Crystal & Symmetry & Case & Theory & Remark & Result \\
\hline
Pd2SnPbF12 & R-3m & - & HSE06 & - & E_form -1.73 eV per atom \\
HfTiGe2O8 & P2 & neutral O vacancy (site 3 of 4), 24-atom cell, from the pure elements & r2SCAN & - & E_f 4.23 eV \\
silver orthosilicate & P4_2/n, no. 86 & (001) slab, slab thickness = 9.3 Å & r2SCAN & - & valence band maximum below the vacuum level 6.36 eV \\
Pd6Sb2P & P-62m & - & PET-MAD-S 1.6 (machine-learned potential) & - & E_form -0.45 eV per atom \\
copper chromium tantalum sulfide (Cu2Cr3TaS8) & P2/m, no. 10 & cobalt atom occupying a copper lattice site (Co_Cu), sublattice concentration 1/4 & r2SCAN+rVV10 & not the ground state & DOS near E_F (about ±0.4 eV) 0.165 states/eV per atom; spin polarization P close to the Fermi level -18.65 %; total spin moment m_s of the cell 19.96 μB; highest spin moment of any atom 2.853 μB \\
lithium strontium iron nitride (LiSr2Fe2N3) & C2/c, no. 15 & - & PBEsol+DMFT & - & maximum dynamically screened moment of a d shell in the paramagnetic state 2.788 μB; highest instantaneous on-site magnetic moment of the d electrons 3.014 μB \\
ZnIn2VO6 & P1 & neutral V-on-In antisite (site 1 of 2), 30-atom cell, from the pure elements & HSE06 & - & E_f -2.87 eV \\
intermetallic Rh3CuAl2 & P4/mmm, no. 123 & gallium atom occupying an aluminum lattice site (Ga_Al), sublattice concentration 1/8 & SevenNet-0 (machine-learned potential) & - & substitution energy E_sub 0.75 eV \\